According to r²SCAN+rVV10//rev-vdW-DF2, Al–acac bond scission (Al(acac)(CH3)* → Al(CH3)* + acac*) over Al/Ru-terminated RuAl(110) (acac: acetylacetonate) (remark: this method puts whole depositions too far uphill; the slab's lower magnetic state isn't used) has a reaction energy (each species adsorbed separately) of 0.62 eV.